Within rev-vdW-DF2, scission of surface-bound CH3C into surface-bound CH3 and a carbon adatom on Co(0001) (remark: this method missed its lab check) is found to have a reaction barrier measured from the adsorbed reactant of 1.74 eV.
Within rev-vdW-DF2, the fragmentation of surface-bound SiIN(C(CH3)(NCH3))(CH3) into SiI and N,N'-dimethylacetamidinate (Me-amd) adsorbates on IrSi(011) with silicon termination (lattice constants b < a < c) (Me-amd: N,N'-dimethylacetamidinate) (remark: this method missed its lab check) is found to have a reaction barrier measured from the adsorbed reactant of 0.71 eV.
the dissociation of adsorbed SiHI2 into adsorbed SiHI and I on the Ni/Si-terminated NiSi(111) surface was studied in rev-vdW-DF2 (remark: this method missed its lab check), where its reaction barrier measured from the adsorbed reactant equals 0.09 eV.
Within r2SCAN+rVV10//rev-vdW-DF2, the reaction cyclo[CCCCHCHCH]* → CCHCHCHCC* on Rh(211) (remark: the same calculation in rev-vdW-DF2 missed its lab check; the barrier may be too low, as DFT didn't follow the whole path; the slab's lower magnetic state isn't used) is found to have a reaction barrier measured from the adsorbed reactant of 0.48 eV.
CCHCC(ads) → CHC(ads) + C2(ads) on Ru(10-15) was studied in RPBE//rev-vdW-DF2, where its reaction barrier measured from the adsorbed reactant equals 0.67 eV.
ring ligand loss from adsorbed Ti(cyclo[CCHCHCHCHCH])(C6H6) to give Ti(C6H6)* and cyclo[CCHCHCHCHCH]* on the Al termination of Al3Ti(110) was studied in optB88-vdW//rev-vdW-DF2 (remark: the same calculation in rev-vdW-DF2 missed its lab check), where its reaction barrier measured from the adsorbed reactant equals 0.10 eV.
the reaction Ir(C2H4)(acac)* → Ir(acac)* + C2H4* on Ir(211) (acac: acetylacetonate) was studied in optB88-vdW//rev-vdW-DF2 (remark: the same calculation in rev-vdW-DF2 missed its lab check; DFT didn't follow the whole path), where its reaction barrier measured from the adsorbed reactant equals 0.36 eV.
Within r2SCAN+rVV10//rev-vdW-DF2, the reaction Al(N(CH3)2)(CH3)2* → Al(N(CH3)2)(CH3)* + CH3* on Al/Sc-terminated Al3Sc(111) (remark: the same calculation in rev-vdW-DF2 missed its lab check) is found to have a reaction barrier measured from the adsorbed reactant of 0.52 eV and a transition-state energy referenced to the vapor-phase reactant of -1.24 eV.
Within r2SCAN+rVV10//rev-vdW-DF2, splitting of chemisorbed MoCl3 into adsorbed MoCl2 and a chlorine adatom on Si-terminated MoSi2(112) with the tetragonal structure (remark: the same calculation in rev-vdW-DF2 missed its lab check) is found to have a reaction barrier measured from the adsorbed reactant of 0.24 eV.
Within optB88-vdW//rev-vdW-DF2, the SiCl3CH3* → CH3* + SiCl3* reaction on silicon-terminated MnP-type RhSi(011) (axes b < a < c) (remark: the same calculation in rev-vdW-DF2 missed its lab check; a structure isn't fully relaxed) is found to have a reaction barrier measured from the adsorbed reactant of 1.87 eV and a transition-state energy referenced to the vapor-phase reactant of 1.28 eV.
the reaction Ta(NH2)(Cp)* → Ta(Cp)* + NH2* on N-terminated ε-TaN(10-11) was studied in RPBE//rev-vdW-DF2, where its reaction barrier measured from the adsorbed reactant equals 0.34 eV.
*CH2OH → *CHOH + *H over Mo(321) was studied in optB88-vdW//rev-vdW-DF2 (remark: the same calculation in rev-vdW-DF2 missed its lab check), where its reaction barrier measured from the adsorbed reactant equals 0.81 eV.